{"formula": "PbS (lead sulphide)", "sg": "P2_1/m, #11", "case": "(010) face, d_slab = 8.0 Å", "expt.": "PbS (Fm-3m): electron affinity 4.6 eV (300 K)", "xc": "r2SCAN meta-GGA", "electron affinity [eV]": 3.60}